DFT results

Zn₂V₃N [P4₁32, #213], relaxed using the r2SCAN functional
functional: r2SCAN + Boltzmann transport with a constant relaxation time
remark: this method missed its lab check on Hall coefficients for a constant mean free path
ordinary Hall coefficient for ωcτ ≪ 1 at 295 K (RH < 0 for electrons): -16.3 ×10⁻¹⁰ m³/C

Y_Hf + V_O complex at the (010)-plane 180° domain wall in Pca2₁ orthorhombic HfO₂, for a complex in the +1 charge state at (0, 0, 0) and (-0.25, -0.25, 0.25) of the nonpolar parent cell, one per 53 Å² of wall, 3-fold oxygen site, tetragonal distortion unreversed, polar layers in registry
functional: PBEsol on r2SCAN+rVV10 geometries
remark: not checked against measurements; uncorrected for its images' field, which can attract the wall
absolute difference in defect energy between the two domains: 0.097 eV

α-quartz SiO2 [P3221], Pd migration by the interstitial mechanism, path: the lowest for long-range travel along one line, charge +1
functional: hybrid DFT (HSE06)
remark: a rival form or path lies close; the supercell may bias an open shell's anisotropy; not checked against measurements
slope of migration energy vs. tensile biaxial strain in the (001) plane: -19 meV/%
smallest signed change in migration barrier per unit tensile strain over all orientations, uniaxial stress along [100]: -29 meV/%
upper limit over orientations of the slope of hopping barrier versus tensile strain, uniaxial loading along [100]: 6 meV/%

gaseous NCl3, name: nitrogen trichloride
functional: ωB97M-V//ωB97X-D3(BJ)
remark: not checked against measurements; spin-contaminated
negative-ion vertical detachment energy (ion considerably stretched): 3.62 eV

surface reaction CHCHO(ads) + O(ads) → CHCO(ads) + OH(ads) on W(110)
functional: rev-vdW-DF2
remark: not checked against measurements
ΔEr (each adsorbed species calculated separately): 0.71 eV

TaP [I41md], free-standing 1.24 nm diameter [110] nanowire, 36 atoms per repeat, as Ta18P18, 300 K, current along the wire, by projection on atomic spheres
functional: DFT (r2SCAN)
remark: partly reconstructed from the ideal cut; the k-mesh may miscount a channel
fraction of the ballistic conductance carried by undercoordinated atoms: 70.0 %

PtSi [Pnma], (201) surface, outer planes as cut: Pt/Si/Pt/Pt at depths of 0.0/0.2/0.3/1.3 Å, axes: 5.7 × 3.6 × 6.0 Å
functional: optB88-vdW//rev-vdW-DF2
remark: not checked against measurements
γ_surf (at mid-range chemical potentials): 1.71 J m⁻²

SiH₃OC(CH₃)(CHC(CH₃)(O)) on Mo(111)
functional: optB88-vdW//rev-vdW-DF2
remark: the same calculation in rev-vdW-DF2 missed its lab check; a lower, chelated state may have been missed
Ead (negative = bound): -3.63 eV
formation energy relative to CH₄(g), H₂O(g), SiH₄(g) and H₂(g): 1.37 eV